Simulation summary

[RPBE//rev-vdW-DF2] the reaction Al(CH3CH(CH2)CH3)2* + RuF5* → Al(CH3CH(CH2)CH3)2F* + RuF4* on Al-terminated RuAl(100) (remark: this method puts whole depositions too far uphill): reaction energy (each species adsorbed separately) = -2.44 eV
[PBEsol (partly with r2SCAN force constants) + T-matrix and Boltzmann transport] wurtzite zinc(II) oxide, substitutional silver on the zinc site (Ag_Zn), charge state -1, free-carrier scattering neglected, defect concentration 1 × 10²⁰ cm⁻³, directionally averaged (remark: the same calculation in r2SCAN missed its lab check on dopants that give free carriers; the defect's scattering is probably a little low; rough, as an atom is too loosely held to be harmonic): lattice thermal conductivity at 300 K (with only the defect's force-constant change) = 25.9 W/(m K)
[r2SCAN+rVV10] a single Sb adatom at a close-packed step of Ta(110) (remark: this method missed its lab check on barriers; the slab's magnetism may be an artefact): hopping barrier along the step's foot = 0.650 eV
[r2SCAN+rVV10] hydroxylated monoclinic HfO2(-111), with 2.3 terminal OH and 2.3 bridging OH per nm², band of the bend of OH bonded to Hf (one mode per cell) at the reacting site before the step O-H* + MoF6 → O-MoF5* + HF, 1.3 nm² cell (remark: other bonds also changed, which the equation doesn't show): share of the named motion in the band = 78 %
[r2SCAN with half a core hole] amorphous 1:1:2 indium-gallium-zinc oxide, O atom (neighbours Ga at 1.89 Å (which has 4 O), Zn at 1.92 Å (4 O), In at 2.08 Å (5 O)), quenched, defect-free, sample ID 5, 1 eV broadening applied, energy calibrant: measured ZnO peak (remark: such values missed their lab check; a learned potential made the glass): onset of the O K-edge absorption (where the cross-section reaches 0.25 Mb) = 531.80 eV, centroid of the O K-edge absorption (over 528 to 548 eV) = 538.84 eV, peak energy of the O K-edge absorption (1st of 2 peaks) = 534.9 eV, peak energy of the O K-edge absorption (2nd of 2 peaks) = 537.4 eV
[r2SCAN+rVV10] Y-doped wurtzite AlN with Y on 8.33% of cation sites, (0001)-oriented film at 0% biaxial strain, single Al₄₄Y₄N₄₈ special quasirandom structure, lowest unconstrained polarization-switching path found for 48 formula units (remark: not checked against measurements): switching barrier = 74.8 meV per formula unit
[HSE06] N on Si's site near the interface of SiO2 on Si(001), 1.4 Å into the Si from interface 2, at a site bonded to 4 Si (remark: one site in one model): net spin moment (charge state 0) = 1 μB, length of the N atom's shortest bond, to Si (charge state 0) = 1.806 Å, intrinsic atomic orbital (IAO) charge of the N atom (charge state 0) = -1.03 e, largest Hirshfeld spin of one atom, on Si (charge state 0) = 0.51 μB
[r2SCAN on r2SCAN+rVV10 geometries] clean (11̄02) face of Al₂O₃ in the alpha phase, surface Al atom (bonded to 5 O, and to Cl of the adsorbate; level with the adsorbate-free surface's top heavy atom) beside reacted SiMe3Cl (split into C3H9Si (on O) and Cl (on Al)), adsorption density 0.82 nm⁻² (remark: other products may be lower): Bader charge of Al (ground state) = 2.49 e, Bader charge of Al (with the core hole, counting its charge) = 2.85 e
[r2SCAN+rVV10] a free-standing (111) film of 6 cation layers cut from monoclinic (P21/c) ZrO2, bare, doped with 2 Al for Zr and 1 O vacancy per 49 Å² cell, dopants in the outermost cation layer (remark: not checked against measurements; the k-mesh can miss a band edge): ionisation energy (face near the dopants) = 7.30 eV, ionisation energy (far face) = 7.03 eV, electron affinity (face near the dopants) = 3.20 eV, electron affinity (far face) = 2.92 eV, computed band gap (counting any surface states) = 4.1 eV
[ωB97M-V/SMD//B3LYP-D4] Si-Si bond-breaking attack of HF₂⁻(aq) on the SiH(SiH₃)₂-SiH₃ cluster model of silicon, no added explicit waters, c(etchant) = 1 mol dm⁻³, adduct-free direct pathway (remark: this method missed its lab check; B3LYP-D4 and ωB97M-V disagree, so the saddle may be misplaced; a lower path may exist; with so few waters the barrier may be far off): Gibbs energy barrier at 25 °C (largest rise from the reactants or any minimum reached first) = 83.5 kJ/mol, log10 of the Eyring rate per bond in s⁻¹ (25 °C, 1 mol/L of etchant) = -1.8, log10 of the second-order Eyring rate constant per bond in L mol⁻¹ s⁻¹ (25 °C, dilute limit) = -1.8
[PBEsol ΔSCF on r2SCAN+rVV10 geometries] amorphous Si3N4 with 4.3 F and 4.3 NH per nm², N atom (bonded to 2 C and Hf, and to Si of the surface) of intact adsorbed Hf(NMe2)4, coverage 0.86 per nm² (remark: not checked against measurements; one small patch, and a learned potential made the glass; the surface is metastable, as it has a lower form): core-level N 1s binding-energy shift (relative to N bonded to 2 C and Hf in gaseous Hf(NMe2)4) = 0.80 eV
[HSE06] monoclinic ZrO2 in P21/c, N on O's site next to Sc on Zr's site, in its lowest form at each charge (remark: the pair may not be bound; not checked against measurements): relaxation volume (charge -2, Fermi level at the valence band top) = 2.6 Å³, relaxation volume (charge -2, Fermi level at the conduction band bottom) = 3.8 Å³, slope of the formation energy with tensile biaxial strain in the (001) plane (charge -2, Fermi level at the valence band top) = -119 meV/%, slope of the formation energy with tensile strain under uniaxial stress along [100] (charge -2, Fermi level at the valence band top) = -91 meV/%